r²SCAN+rVV10 predicts that the reaction OH* + AcOH → OAc* + H2O (surface group's replacement) on hydroxylated In2O3 (bixbyite) (111), 3.4 bridging OH/nm^2 (1.78 nm² cell) (remark: not checked against measurements; the product isn't quite the equation's) has a reaction energy (from the separated reactants to the separated products) of -0.84 eV, a reaction energy (from the separated reactants to the adsorbed products, before desorption) of -1.65 eV and a desorption energy of the gaseous product of 0.81 eV.
r²SCAN on r²SCAN+rVV10 geometries gives a free-standing (011) slab of polar orthorhombic (Pca21) ZrO2 with 8 cation layers (polar axis c, at -3% biaxial strain, bare) (remark: not checked against measurements; it may have no barrier to the lower form; only metastable) a vacuum level at the polarization's positive face minus that at its negative face of -1.26 eV.
r²SCAN+rVV10 + harmonic transition-state theory on rescaled r²SCAN geometries and vibrations predicts that C_i migration in zirconium disilicide (Cmcm) (in the fastest direction, along [001]) (remark: not checked against measurements; the barrier within one plane is at rougher settings; the barrier for three-dimensional diffusion is at rougher settings; one hop wasn't confirmed by a DFT saddle, so a barrier may be higher; most of the impurity would be trapped at vacancies, so a measured diffusivity would be lower) has a log10 of the diffusivity in m²/s (100 °C) of -21.4, a log10 of the diffusivity in m²/s (400 °C) of -14.5, a log10 of the diffusivity in m²/s (800 °C) of -11.3, an activation energy of diffusion (Arrhenius slope at 400 °C) of 1.14 eV and a log10 of the diffusion prefactor D0 in m²/s (400 °C) of -5.9.
DFT-r2SCAN predicts that intergranular diffusion of Ti along the Σ5 (001) twist grain boundary of fcc Rh (remark: this method missed its lab check) has an activation energy including any defect formation (along [310]) of 1.95 eV and an activation energy including any defect formation (along [-130]) of 1.97 eV.
LAK on r²SCAN geometries gives a Zn atom (bonded to 4 O at 1.90 to 2.13 Å) in amorphous indium gallium zinc oxide with an atomic ratio of In:Ga:Zn = 1:3:6 (defect-free, quenched sample 6) (remark: such values missed their lab check; a learned potential made the glass) a quadrupole coupling C_Q of ⁶⁷Zn of -25.0 MHz.
r²SCAN on HSE06 geometries predicts that the nitrogen-nitrogen pair (N_O–N_O) in A-type lanthanum oxide (charge -1, spin 1/2, on the O site with 6 La at a mean 2.73 Å and the O site with 4 La at a mean 2.39 Å, about Cs symmetry, nucleus: O with 4 La at 2.37 to 2.45 Å, 3.07 Å from the atom with the most spin) (remark: this charge is never the stable one) has a quadrupole coupling eQVzz/h of ¹⁷O of -0.56 MHz and a net spin on the atom (in its Voronoi cell) of 0.022 electrons.
r²SCAN+rVV10 gives the reaction O-H* + Cu(hfac)(vtms) → O-Cu(vtms)* + Hhfac (first ligand exchange; vtms = vinyltrimethylsilane) on hydroxylated monoclinic HfO2(-111), with 2.3 terminal OH and 2.3 bridging OH per nm² (1.31 nm² cell) (remark: not checked against measurements) a reaction energy (from the separated reactants to the separated products) of 0.74 eV, a reaction energy (from the separated reactants to the separated products, at the best site found) of -0.14 eV, a reaction energy (from the separated reactants to the adsorbed products, before desorption) of -0.18 eV and a desorption energy of the gaseous product of 0.92 eV.
r²SCAN+rVV10 predicts that the etch step (*O)3Si(OH) + HF(g) + H2O(g) → (*O)3SiF + H2O(g) + H2O(g) (HF replacing OH, with H2O as the proton's relay) on amorphous SiO2 with 1.4 free OH per nm² (at the Si that starts bonded to O at 1.62, O at 1.63, O at 1.65 and O at 1.66 Å, whose 1.62 Å bond breaks, 1.45 nm² cell) (remark: this method missed its lab check on barriers; one patch of a glass that a learned potential made; one site of one small amorphous model; the surface is metastable, as it has a lower form) has an activation barrier (from the adsorbed state) of 0.61 eV, a transition-state energy (relative to the separated reactants) of -0.73 eV, a reverse barrier (from the adsorbed products) of 0.47 eV and an overall barrier (largest rise from any state to a later one, desorption included) of 0.94 eV.
DFT-r2SCAN predicts that defect-free bcc Mo (pulled normal to (332) at 0 K with the lateral lattice held and no shear, in its smallest cell, which allows no slip, tension positive) has a normal stress (at 0% strain) of -0.1 GPa, a normal stress (at 3% strain) of 11.0 GPa, a normal stress (at 6% strain) of 19.7 GPa, a normal stress (at 9% strain) of 26.4 GPa, a normal stress (at 12% strain) of 31.5 GPa and a normal stress (at 15% strain) of 35.4 GPa.
rev-vdW-DF2 predicts that the Ge adatom on single-layer 1T-ZrS2 (remark: not checked against measurements) has an adsorption energy from the free atom (negative if bound) of -2.860 eV.
DFT-HSE06 gives a silver substitutional on germanium (Ag_Ge) in rutile germanium dioxide (P42/mnm) (charge -1, spin 1, about D2h symmetry, nucleus: Ag with 6 O at 2.04 to 2.06 Å, part of the defect and with the most spin) (remark: transition-metal guests' couplings missed their lab check; the orbital term is left out, and may be large) an axial ¹⁰⁷Ag hyperfine coupling b (A∥ = a + 2b) of 3.11 MHz.
CCSD(T) with measured sublimation enthalpies predicts that the reaction of WCl6 gas with 3 HCHO gas to form solid tungsten, 3 CO(g) and 6 HCl(g) has a reaction enthalpy at 298 K of -0.22 eV.
DFT-r2SCAN gives an O atom (bonded to 3 In and 1 Zn; 2.67 Å from the defect) at an O vacancy with one H 2.5 Å away (charge -1; as H on metal; the missing O was bonded to 4 In; the metals nearest to the vacant site are In at 1.6 Å, In at 1.9 Å, In at 2.4 Å, In at 2.6 Å and Zn at 3.6 Å) in a-InZnO (In:Zn = 2:1) (remark: not checked against measurements; a learned potential made the glass; it may ionize in a larger cell; metals trap two of the electrons, and in HSE06 such forms are almost never as stable as charge +1; without the cell's charged background, about 0.2 eV higher per unit of positive charge; with the core hole its sign may differ) an initial-state O 1s binding-energy shift (relative to its element's mean in the defect-free film) of 0.13 eV and an initial-state O 1s binding-energy shift (relative to the same atom without the defect) of 0.37 eV.
optB88-vdW//rev-vdW-DF2 gives the reaction Mo((CH3)3CN)2(NH2)* → Mo((CH3)3CN)(NH2)* + (CH3)3CN* on Mo/N-terminated β-Mo2N(001) (remark: this method puts whole depositions too far uphill; the program warned about an electronic state) a reaction energy (each species adsorbed separately) of -0.08 eV.
DFT-HSE06 predicts that H_i point defect near the interface of a-La2O3 on a-SiO2 (3.0 Å into the amorphous La2O3 from interface 2, bonded to 1 La + 1 O at charge +1, bonded to 3 La at charge -1) (remark: one site in one model; a metastable level; the H stays a proton, with its electrons on the stack's own atoms; not converged with the cell's size; its depth differs with its charge; this method missed its lab check; includes rebonding) has a vertical level above valence band of amorphous La2O3 (charge -1 to 0) of -0.20 eV, a relaxation energy after the vertical transition (charge -1 to 0) of 1.78 eV and a mass-weighted displacement ΔQ between the charge states (0/-1) of 19.5 amu^½ Å.
LAK on r²SCAN geometries gives a Ga atom (neighbours O at 1.83, 1.93 and 1.93 Å; H at 1.59 Å; nearest metal Zn at 2.80 Å; 1.59 Å from the defect) at an O vacancy holding one H (charge -1; as H on metal; the missing O was bonded to 2 In and 1 Ga; nearest metals Ga at 2.0 Å, In at 2.4 Å, In at 2.4 Å, Zn at 3.1 Å and Ga at 3.1 Å) in amorphous indium gallium zinc oxide with an atomic ratio of In:Ga:Zn = 2:1:3 (remark: such values missed their lab check; a learned potential made the glass; it may ionize in a larger cell; metals trap two of the electrons, and in HSE06 such forms are almost never as stable as charge +1; includes a lasting rearrangement of the glass) a quadrupole coupling C_Q of ⁷¹Ga of 25.9 MHz and a field-gradient asymmetry η of 0.53.
HSE06 on r²SCAN geometries gives an O atom (bonded to 1 Ga and 2 Zn; to 1 Ga and 3 Zn without the defect; 1.45 Å from the defect) at interstitial H (charge -1; as a hydroxyl; nearest metals Zn at 2.2 Å, Zn at 2.4 Å, Zn at 2.5 Å, Zn at 2.6 Å and Zn at 2.7 Å) in a-GaZnO (Ga:Zn = 1:2) (remark: such values missed their lab check; a learned potential made the glass; metals trap two of the electrons, and in HSE06 such forms are almost never as stable as charge +1; includes a lasting rearrangement of the glass) a quadrupole coupling C_Q of ¹⁷O of -4.14 MHz.
DFT-r2SCAN gives interstitial F at the Frank partial of vacancy type in silicon (Fd-3m) (Burgers vector 1/3⟨111⟩, line along ⟨110⟩, fault plane (111), core structure: 5/7 ring, with every atom fourfold, one defect per 15.4 Å of line) (remark: not checked against measurements) a transition level above the bulk valence band (+1/0, at the core) of 0.50 eV and a transition level above the bulk valence band (+1/-1, in the bulk) of 0.56 eV.
LDA + Kubo-Greenwood on PBEsol geometries predicts that randomly distributed substitutional Pt on Ni sites in nickel monoaluminide (Pm-3m) (6.1 per 100 lattice sites, or 12% of the Ni sites, atoms at rest, averaged over directions) (remark: spin-orbit coupling, which is left out, would probably raise it) has a residual resistivity of 5.2 μΩ cm and a residual resistivity per defect concentration of 0.85 μΩ cm per % of sites.
r²SCAN ΔSCF on r²SCAN+rVV10 geometries predicts that a Cl atom (bonded to Mo; accepting 2 H bonds from N; one of 2 alike) of intact adsorbed MoO2Cl2 on AlN(10-10), with one F on each top Al and one H on each top N (coverage 1.08 per nm²) (remark: not checked against measurements) has a core-level Cl 2p3/2 binding-energy shift (relative to Cl bonded to Mo in gaseous MoO2Cl2) of -1.78 eV, an initial-state part of the Cl 2p3/2 shift (relative to Cl bonded to Mo in gaseous MoO2Cl2) of -0.73 eV and a final-state (screening) part of the Cl 2p3/2 shift (relative to Cl bonded to Mo in gaseous MoO2Cl2) of -1.05 eV.
PBEsol on HSE06 geometries gives the hafnium-oxygen pair (Hf_Si–O_N) in beta-silicon nitride (P63/m) (charge 0, spin 1/2, on the N site with 3 Si at a mean 1.73 Å, about Cs symmetry) (remark: this charge is never the stable one) a net spin on all the Hf atoms of 0.41 electrons, a net spin on all the N atoms of 0.28 electrons, a net spin on all the O atoms of 0.03 electrons and a net spin on all the Si atoms of 0.28 electrons.
DFT-HSE06 predicts that a Si dangling bond (backed by two Si and one O) with added O near the interface of HfO2/SiO2 on Si(001) (0.5 Å into the Si from interface 4, the lower (001) face of Si against SiO2) (remark: one site in one model; one charge is only metastable; a lower structure may be missing; the passivant also bonds to other atoms; includes a wider rearrangement of the stack; this method missed its lab check) has a transition level above valence band of Si (0/-1) of -0.29 eV.
ωB97X-D3(BJ) predicts that the transition state of the gas-phase ligand exchange Ir(Me-amd)(CO)2 + Si2H6 → IrH(CO)2 + CH3NC(CH3)N(CH3)SiH2SiH3 (singlet path, step 2 of 2; Me-amd: N,N'-dimethylacetamidinate) has a magnitude of the imaginary frequency of 65 cm-1, a Ir-Si distance (additional bond between the two reactants) of 2.41 Å, a Ir-Si Mayer bond order (additional bond between the two reactants) of 0.68 and a total Hirshfeld charge on the first reactant's atoms of 0.15 e.
r²SCAN+rVV10 on r²SCAN geometries predicts that the recoil ejection of AlF from the surface of rearranged form of amorphous Al2O3 with OH, then modified (OH replaced by F: 5.4 per nm²) (kick along the outward normal to the group AlF as a whole with ligands that it shared with its neighbours, which has 3 Al-O and 1 F-Al bonds to the surface and whose Al lies 2.24 Å below the highest atom, 1.11 nm² cell at 0 K) (remark: not checked against measurements; a learned potential made the glass) has a frozen-atom removal energy (to take neutral AlF far away with every atom frozen) of 11.72 eV.